DFT results

AlGa5P6 (P3m1), (0001) in-plane biaxial strain of +0.5% by PBE => lowest zone-center optical phonon frequency (negative if imaginary) 49.12 cm-1